Calculated properties

With harmonic transition-state theory on RPBE//rev-vdW-DF2, we obtain for the Rh(acac)3* → Rh(CH₃C(O)CHC(CH₂)O)(acac)2* + H* step on Rh(211) with 10.1 H per 100 Å² preadsorbed (1.78 nm² cell, acac: acetylacetonate) (remark: may be too fast, as any rise to the separated fragments isn't counted; the reactant is unbound in this method, so this means little) a lg(k_fwd/s⁻¹) at 200 °C of 5.5, a lg(k_fwd/s⁻¹) at 300 °C of 6.8 and a lg(k_fwd/s⁻¹) at 400 °C of 7.7. Calculations on CHCCHCHCCH₂C* → CCH₂CCHCHCC* + H* on Ir(100) with harmonic transition-state theory on optB88-vdW//rev-vdW-DF2 (remark: the same calculation in rev-vdW-DF2 missed its lab check on barriers) yield a lg(k_fwd/s⁻¹) at 200 °C of 3.4, a lg(k_fwd/s⁻¹) at 300 °C of 5.1, a lg(k_fwd/s⁻¹) at 400 °C of 6.4 and a log10 of the reverse rate constant in s⁻¹ at 300 °C, per site at unit coverages of 6.9. Calculations on CNH₂* → CNH* + H* on the Al-terminated Ni₂Al₃(101̄1) surface with harmonic transition-state theory on r2SCAN+rVV10//rev-vdW-DF2 (remark: the same calculation in rev-vdW-DF2 missed its lab check on barriers) yield a lg(k_fwd/s⁻¹) at 200 °C of -4.1, a lg(k_fwd/s⁻¹) at 300 °C of -1.0, a lg(k_fwd/s⁻¹) at 400 °C of 1.2 and a log10 of the reverse rate constant in s⁻¹ at 300 °C, per site at unit coverages of -2.6. Calculations on the reaction Mo((CH3)3CN)2(N(CH3)2)2* → Mo((CH3)3CN)2(CH3NCH2)(N(CH3)2)* + H* on Mo(110) precovered with 9.1 CO per nm² (1.75 nm² cell) with harmonic transition-state theory on r2SCAN+rVV10//rev-vdW-DF2 (remark: the same calculation in rev-vdW-DF2 missed its lab check on clean surfaces' barriers; may be too fast, as any rise to the separated fragments isn't counted) yield a lg(k_fwd/s⁻¹) at 200 °C of 8.7, a lg(k_fwd/s⁻¹) at 300 °C of 9.5 and a lg(k_fwd/s⁻¹) at 400 °C of 10.1. With harmonic transition-state theory on rev-vdW-DF2, we obtain for the elementary step Al(CH₃CH(CH₂)CH₃)(C5H5)* -> Al(CH₃CH(CH₂)CH₃)* + C5H5* over Al-terminated NiAl(100) (remark: this method missed its lab check on barriers; an adsorbate's ring lies on the surface, and has nearly left its metal; no saddle, as the path falls straight to the products) a lg(k_fwd/s⁻¹) at 200 °C of 10.4, a lg(k_fwd/s⁻¹) at 300 °C of 10.9 and a lg(k_fwd/s⁻¹) at 400 °C of 11.4. Calculations on the reaction HCOOH* → HCO* + OH* on Ru(0001) precovered with 1.3 hfac per nm² (1.59 nm² cell, hfac: hexafluoroacetylacetonate) with harmonic transition-state theory on rev-vdW-DF2 (remark: this method missed its lab check on clean surfaces' barriers; an adsorbed state may be short-lived) yield a lg(k_fwd/s⁻¹) at 200 °C of 8.6, a lg(k_fwd/s⁻¹) at 300 °C of 9.2 and a lg(k_fwd/s⁻¹) at 400 °C of 9.7. With harmonic transition-state theory on RPBE//rev-vdW-DF2, we obtain for Cl loss from SiCl₂F₂* to give SiClF₂* and Cl* on the Si-terminated (210) facet of HfSi (axis convention b < c < a) (remark: DFT didn't follow the whole path; the reactant is unbound in this method, so this means little) a lg(k_fwd/s⁻¹) at 200 °C of 7.6, a lg(k_fwd/s⁻¹) at 300 °C of 8.4 and a lg(k_fwd/s⁻¹) at 400 °C of 8.9. Calculations on the reaction TaHCp2* → TaH(Cp)* + (Cp)* on N-terminated ε-TaN(10-11) with harmonic transition-state theory on rev-vdW-DF2 (remark: this method missed its lab check on barriers; an adsorbate's ring lies on the surface, and has nearly left its metal) yield a lg(k_fwd/s⁻¹) at 200 °C of 6.9, a lg(k_fwd/s⁻¹) at 300 °C of 8.0 and a lg(k_fwd/s⁻¹) at 400 °C of 8.7. Calculations on the reaction Si3H8* → SiH3SiHSiH3* + H* on Ru/Si-terminated CsCl-type RuSi(110) precovered with 14.4 Si per nm² (0.97 nm² cell) with harmonic transition-state theory on rev-vdW-DF2 (remark: this method missed its lab check on clean surfaces' barriers; the surface itself rearranges) yield a lg(k_fwd/s⁻¹) at 200 °C of 6.4, a lg(k_fwd/s⁻¹) at 300 °C of 7.4, a lg(k_fwd/s⁻¹) at 400 °C of 8.1, a log10 of the reverse rate constant in s⁻¹ at 300 °C, per site at unit coverages of 3.3 and a log₁₀ of the surface reaction probability per collision from the gas phase at 300 °C of -4.9. Calculations on the reaction Ti(CH3)* + H* → Ti* + CH4* on Si/Ti-terminated C54-TiSi2(131) (axes a < b < c) with harmonic transition-state theory on RPBE//rev-vdW-DF2 (remark: the saddle is only one stage's, and another may be higher; DFT didn't follow the whole path) yield a lg(k_f/s⁻¹) at 200 °C, site-normalised, unit coverages of 4.8, a lg(k_f/s⁻¹) at 300 °C, site-normalised, unit coverages of 6.4, a lg(k_f/s⁻¹) at 400 °C, site-normalised, unit coverages of 7.4 and a log10 of the reverse rate constant in s⁻¹ at 300 °C, per site at unit coverages of 6.6. Calculations on AlCl₄(ads) → AlCl₃(ads) + Cl(ads) on Al-terminated D023-ZrAl₃(110) with harmonic transition-state theory on optB88-vdW//rev-vdW-DF2 (remark: the same calculation in rev-vdW-DF2 missed its lab check on barriers; no saddle was found on the path) yield a lg(k_fwd/s⁻¹) at 200 °C of 13.0, a lg(k_fwd/s⁻¹) at 300 °C of 13.1, a lg(k_fwd/s⁻¹) at 400 °C of 13.1 and a log10 of the reverse rate constant in s⁻¹ at 300 °C, per site at unit coverages of 9.0. Calculations on dissociation of adsorbed SiH₃N(CH₃)₂ into SiH₂N(CH₃)₂* and H* on Si-terminated CoSi₂(111) bearing 0.7 ⁱPr-DAD per nm² (1.49 nm² cell, iPr-dad: 1,4-diisopropyl-1,4-diazabutadiene) with harmonic transition-state theory on optB88-vdW//rev-vdW-DF2 (remark: the same calculation in rev-vdW-DF2 missed its lab check on clean surfaces' barriers; it may split as it lands; the saddle is mainly another motion than the bond's breaking; may be too fast, as any rise to the separated fragments isn't counted) yield a lg(k_fwd/s⁻¹) at 200 °C of 7.1, a lg(k_fwd/s⁻¹) at 300 °C of 8.1 and a lg(k_fwd/s⁻¹) at 400 °C of 8.7. With harmonic transition-state theory on rev-vdW-DF2, we obtain for the reaction cyclo[CH2CH2CHCHCH]* → CpH* + H* on Mo/Si-terminated tetragonal MoSi2(110) (remark: this method missed its lab check on barriers) a lg(k_fwd/s⁻¹) at 200 °C of 8.7, a lg(k_fwd/s⁻¹) at 300 °C of 9.4, a lg(k_fwd/s⁻¹) at 400 °C of 9.9 and a log10 of the reverse rate constant in s⁻¹ at 300 °C, per site at unit coverages of 7.9. Calculations on the dissociation step *HCOOH → *HCO + *OH on the (111) facet of Pt with harmonic transition-state theory on RPBE//rev-vdW-DF2 yield a lg(k_fwd/s⁻¹) at 200 °C of 0.1, a lg(k_fwd/s⁻¹) at 300 °C of 2.1, a lg(k_fwd/s⁻¹) at 400 °C of 3.6, a log10 of the reverse rate constant in s⁻¹ at 300 °C, per site at unit coverages of 8.5 and a log₁₀ of the surface reaction probability per collision from the gas phase at 300 °C of -14.9. With harmonic transition-state theory on rev-vdW-DF2, we obtain for the reaction Si3H8* → SiH3SiH2* + SiH3* on Si-terminated Mo3Si(110) precovered with 3.7 N(CH3)2 per nm² (1.35 nm² cell) (remark: this method missed its lab check on clean surfaces' barriers; the layer rearranges into a higher form than its reference, and a lower one may exist; an adsorbate has partly split; the search may have missed a lower arrangement of the layer) a lg(k_fwd/s⁻¹) at 200 °C of 9.2, a lg(k_fwd/s⁻¹) at 300 °C of 9.8, a lg(k_fwd/s⁻¹) at 400 °C of 10.2 and a log10 of the reverse rate constant in s⁻¹ at 300 °C, per site at unit coverages of 3.9. Calculations on the reaction AlH(CH3)2* → AlH(CH3)* + CH3* on Al-terminated γ-TiAl(110) precovered with 3.7 CH3CH(CH3)O per nm² (1.37 nm² cell) with harmonic transition-state theory on RPBE//rev-vdW-DF2 (remark: an adsorbed state may be short-lived; the layer rearranges into a higher form than its reference, and a lower one may exist; the search may have missed a lower arrangement of the layer; the barrier may be far too high, as the top wasn't joined to the reactant; no saddle, as the path falls straight to the products; further bonds break past the saddle) yield a lg(k_fwd/s⁻¹) at 200 °C of 2.1, a lg(k_fwd/s⁻¹) at 300 °C of 3.9 and a lg(k_fwd/s⁻¹) at 400 °C of 5.2.